{"formula": "hydroxylated MgO(111) surface (13.1 bridging OH/nm²)", "case": "band of the antisymmetric N-C stretch of CH3 bonded to N (3 modes per cell) at the reacting site after the step O-H* + Hf(NMe2)4 → O-Hf(NMe2)3* + HNMe2, 0.9 nm² cell", "xc": "DFT (PBEsol)", "remark": "not checked against measurements; the product may have lower forms; rough, from few k-points", "infrared intensity per cell, sum of the two in-plane polarizations [km/mol]": 230}
{"formula": "hydroxylated α-cristobalite SiO₂(101) (single silanols, 4.9 OH/nm²)", "case": "band of the C-C stretch of CH3 bonded to C (mixed with the symmetric N-C stretch of CH2 bonded to C and N; rock of CH3 bonded to C; the 2nd highest in wavenumber of 3 such; one mode per cell) at the reacting site after the step O-H* + SiMe3(NEt2) → O-SiMe2(NEt2)* + CH4, 1.6 nm² cell", "xc": "DFT (PBEsol)", "remark": "not checked against measurements; the product may have lower forms", "per-cell infrared absorption intensity for light polarized normal to the surface [km/mol]": 18}
{"formula": "Mo(110) (clean)", "case": "band of the rock of CH3 bonded to three Mo (the higher in wavenumber of 2 such; one mode per cell) at the reacting site after the step AlMe2(OiPr) → AlMe(OiPr)* + Me*, 1.1 nm² cell", "xc": "DFT (PBEsol)", "remark": "not checked against measurements; the product may have lower forms", "per-cell infrared absorption intensity for light polarized normal to the surface [km/mol]": 0.1}
{"formula": "bare Ru(0001)", "case": "band of the umbrella of CH3 bonded to Ru and Si (2 modes per cell) at the reacting site before the step Cl* + SiMe3* → SiMe3Cl (earlier: SiMe3Cl dissociates at its bond to Cl), 1.0 nm² cell", "xc": "r2SCAN+rVV10", "remark": "not checked against measurements", "per-cell infrared absorption intensity for light polarized normal to the surface [km/mol]": 2.2}
{"formula": "H-saturated Si(100)-2×1 (two H per dimer, one on each Si)", "case": "band of the skeletal bend at CH bonded to two C (the lower in wavenumber of 2 such; one mode per cell) at the reacting site after the step Si-H* + CoCp2 → Si-C5H5* + CoH(C5H5), 1.2 nm² cell", "xc": "r2SCAN+rVV10", "remark": "not checked against measurements; the product may have lower forms", "per-cell infrared absorption intensity for light polarized normal to the surface [km/mol]": 0.1}
{"formula": "Rh(111) (clean)", "case": "band of the C-H stretch of CH2 bonded to C and two Rh (mixed with the C-H stretch of CH3 bonded to C; the higher in wavenumber of 2 such; one mode per cell) at the reacting site before the step Et* + H* → C2H6 (earlier: C2H6 dissociates at a bond to H), 1.0 nm² cell", "xc": "rev-vdW-DF2", "remark": "not checked against measurements", "per-cell infrared absorption intensity for light polarized normal to the surface [km/mol]": 1.2}
{"formula": "amorphous InGaZnO₄ surface carrying 6.9 × 10¹⁴ OH/cm²", "case": "band of the Ga-O stretch of OH bonded to Ga and Mo (one mode per cell) at the reacting site before the step O-H* + O-MoO2Cl* → (O)2MoO2* + HCl (earlier: MoO2Cl2 binds at O-H and loses Cl as HCl), 1.2 nm² cell", "xc": "rev-vdW-DF2", "remark": "not checked against measurements; one small patch, and a learned potential made the glass", "per-cell infrared absorption intensity for light polarized normal to the surface [km/mol]": 18}
{"formula": "Ge(100)-(2×1), with one SH and one H on each dimer, and every SH on the same side of the row", "case": "band of the bend of SH bonded to Ge (the lower in wavenumber of 2 such; one mode per cell) at the reacting site before the step S-H* + SiMe3(NMe2) → S-SiMe3* + HNMe2, 1.3 nm² cell", "xc": "DFT (PBEsol)", "remark": "not checked against measurements", "per-cell infrared absorption intensity for light polarized normal to the surface [km/mol]": 0.0}
{"formula": "hydroxylated α-Al2O3(0001), with 15.3 bridging OH per nm²", "case": "band of the O-H stretch of hydrogen-bonded OH bonded to two Al (one mode per cell) at the reacting site before the step Ru(chd)(CO)3 → Ru(chd)(CO)2* + CO (chd = 1,3-cyclohexadiene), 1.4 nm² cell", "xc": "DFT (PBEsol)", "remark": "not checked against measurements", "per-cell infrared absorption intensity for light polarized normal to the surface [km/mol]": 0.2}
{"formula": "hydroxylated m-HfO₂(001) with 7.6 bridging OH/nm²", "case": "band of the bend of OH bonded to two Hf (the highest in wavenumber of 5 such; one mode per cell) at the reacting site after the step O-H* + (O)2HfCl2* → (O)3HfCl* + HCl (earlier: HfCl4 binds at O-H and loses Cl as HCl, then the grafted group loses Cl as HCl to another O-H; one surface proton had also moved), 1.1 nm² cell", "xc": "r2SCAN+rVV10", "remark": "not checked against measurements; the product may have lower forms", "per-cell infrared absorption intensity for light polarized normal to the surface [km/mol]": 0.0}
{"formula": "clean Si0.5Ge0.5(001)-2×1", "case": "band of the Si-H stretch of SiH bonded to two Ge and Si (one mode per cell) at the reacting site after the step SiH3CH3(g) → SiH2CH3* + H* (at the two atoms of one dimer (bare Si and bare Si)), 2.5 nm² cell", "xc": "DFT (PBEsol)", "remark": "not checked against measurements; the product may have lower forms; rough, from few k-points", "infrared intensity per cell, sum of the two in-plane polarizations [km/mol]": 13}
{"formula": "pristine m-WO₃(001) surface", "case": "band of the antisymmetric Hf-Cl stretch of Cl bonded to Hf (one mode per cell) at the reacting site after the step HfCl4 → HfCl3* + Cl*, 1.1 nm² cell", "xc": "DFT (PBEsol)", "remark": "not checked against measurements; the product may have lower forms; rough, from few k-points", "infrared intensity per cell, sum of the two in-plane polarizations [km/mol]": 150}
{"formula": "β-Si₃N₄(0001) functionalized with NH₂ at 6.0/nm² and NH at 6.0/nm²", "case": "band of the antisymmetric C-H stretch of CH3 bonded to N (the lower in wavenumber of 2 such; 2 modes per cell) at the reacting site after the step N-H* + Mo(NtBu)2(NMe2)2 → N-Mo(NtBu)2(NMe2)* + HNMe2, 1.5 nm² cell", "xc": "DFT (PBEsol)", "remark": "not checked against measurements; the product may have lower forms", "per-cell infrared absorption intensity for light polarized normal to the surface [km/mol]": 15}
{"formula": "hydroxylated m-ZrO₂(1̄11) with 4.5 bridging OH/nm²", "case": "band of the O-H stretch of OH bonded to Hf and two Zr (one mode per cell) at the reacting site before the step O-H* + O-HfCl3* → (O)2HfCl2* + HCl (earlier: HfCl4 binds at O-H and loses Cl as HCl), 1.3 nm² cell", "xc": "DFT (PBEsol)", "remark": "not checked against measurements; rough, from few k-points", "infrared intensity per cell, sum of the two in-plane polarizations [km/mol]": 4.0}